Calculated properties

1. Hf2NbAg (P4/mmm), (110) slab, 9.5 Å thick film: PBEsol workfunction 4.2 eV
2. Pb4SnTe5 (I4/mmm), (100) slab, 6.8 Å thick film: r2SCAN (remark: doubtful) workfunction 4.2 eV
3. Mn4CuS8 (F-43m), (001) slab, 9.2 Å thick film: r2SCAN (remark: not the ground state) workfunction 5.6 eV
4. Sc4FeRh3 (I4/mmm), (100) surface, 11.2 Å film: HSE06 (remark: doubtful) workfunction 4.1 eV
5. TaW2Mo4 (I4mm), (110) surface, 8.9 Å film: HSE06 workfunction 4.7 eV
6. Nb2W5 (R-3m), (0001) surface, 12.9 Å film: r2SCAN+SOC workfunction 4.3 eV
7. HfZr2 (P6/mmm), (10-10) slab, 12.9 Å thick film: PBEsol workfunction 3.4 eV
8. La2Rh2Au (Cmmm), (110) slab, 3.8 Å thick film: WC workfunction 2.2 eV
9. Cu2GeTe3, (010) film, about 13 Å thick: vdW-DF-C09 workfunction 4.6 eV
10. Sr2Pt2In (C2/c), (010) slab, 8.9 Å thick film: vdW-DF2 workfunction 2.6 eV
11. YScTe (P4/nmm), (100) slab, 12.6 Å thick film: r2SCAN+SOC workfunction 3.3 eV
12. TiNi2Cu (Pmmn), (001) slab, 4.4 Å thick film: HSE06 workfunction 4.2 eV
13. MgNbPt2 (P4/mmm), (110) surface, 6.1 Å film: r2SCAN+SOC workfunction 4.4 eV
14. Ca3PbH2 (Cmcm), (110) surface, 6.9 Å film: LDA workfunction 3.1 eV
15. Ni8SnAs2 (P-1), (100) slab, 8.2 Å thick film: PBEsol workfunction 4.8 eV
16. V5Al (Cmmm), (100) slab, 4.3 Å thick film: BEEF-vdW workfunction 4.9 eV
17. Ti2Mn3Si (P6_3/mmc), (10-10) slab, 4.1 Å thick film: PBEsol workfunction 4.1 eV
18. Ti3WNi2 (P4/mmm), (110) slab, 4.4 Å thick film: r2SCAN workfunction 4.2 eV
19. manganese tetraboride, film, in (010) orientation,, thickness: approx. 11 Å: r2SCAN (remark: doubtful) workfunction 5.8 eV
20. Ni5AsTe2, atomically thin sheet: MS-PBEl workfunction 4.2 eV
21. Ta4NbW (P4/mmm), (110) slab, 9.2 Å thick film: HSE06 workfunction 4.9 eV
22. Mo4Cr (I4/m), (110) slab, 14.6 Å thick film: HISS workfunction 3.9 eV
23. V2MoMn, film, in (110) orientation,, approximately 8 Å thick, with Co on the outermost Mn sites: PBEsol workfunction 4.7 eV
24. Ti4C3O (R-3m), (11-20) slab, 6.1 Å thick film: PBEsol workfunction 3.7 eV
25. PtSbSe (Pmn21), (010) surface, 5.2 Å film: r2SCAN workfunction 4.2 eV
26. Mg2Pt3Al (Cmmm), (010) slab, 6.2 Å thick film: PBEsol workfunction 4.5 eV
27. Mg2Rh3Si (Cmmm), (010) slab, 6.3 Å thick film: PBEsol workfunction 4.5 eV
28. Mg2In7 (P-31m), (0001) slab, 7.3 Å thick film: PBEsol (remark: doubtful: the k-mesh, or the interpolation on it, may be too coarse) workfunction 4.2 eV
29. Ru4Ir (R-3m), (10-11) slab, 9.2 Å thick film: r2SCAN+SOC workfunction 4.6 eV
30. PbCuF4 (C2/m), (010) slab, 11.5 Å thick film: r2SCAN (remark: doubtful) workfunction 7.3 eV
31. 1T-niobium ditelluride (P-3m1), atomically thin sheet, layer number N = 1: HSE06+D3(BJ) workfunction 4.8 eV
32. HfSn2Se6, Hf-site Sc (ScHf) in a sheet, 1 out of 4: r2SCAN workfunction 6.5 eV